compound, space group, case, theory, result
Cd4MgSe4Te, Imm2, -, r²SCAN, volume per atom 29.6 Å^3/atom
Ba2Mg3Ge, R-3m, -, WC, density of states within about 0.2 eV of the Fermi energy 0.693 states/eV per atom
L11 PdPt, -, -, BLYP, volume per atom 16.5 Å^3/atom
AlAcSrO4, #107, -, GGA-PBEsol, "softest optical mode frequency at q = 0 (negative if unstable) 110.8 1/cm; orientationally averaged electronic relative permittivity ε_r,∞ 4.221; static refractive index n(0) averaged over directions 2.054; birefringence (n_e − n_o) 0.002"
Al3Nb5, #65, -, HSE, calculated band gap E_g 0.00 eV
CuYBaSe3, #63, -2% biaxial strain in the (001) plane, r²SCAN-L, calculated lowest direct band-gap energy E_dir 1.324 eV
MoNa2O2Se2, #15, -, GGA-PBEsol, Hill shear modulus 4.77 GPa; Hill Young's modulus E_H 12.68 GPa; polycrystalline Poisson's ratio ν (Hill average) 0.331; longitudinal sound velocity v_l (polycrystalline) 2.272 km/s; transverse elastic wave velocity in the polycrystal 1.143 km/s
ordered Mg0.6Zn0.4S0.8Te0.2, #1, -, GGA-PBEsol, hole effective mass (harmonic mean over directions) 0.559 mₑ; Hill shear modulus 20.68 GPa; Hill Young's modulus E_H 55.55 GPa; maximum phonon frequency at Γ (simulation cell) 347.9 1/cm; alloy formation enthalpy from the I-4 parent compounds Zn5S4Te and Mg5S4Te 18.27 meV atom⁻¹; polycrystalline Poisson's ratio ν (Hill average) 0.343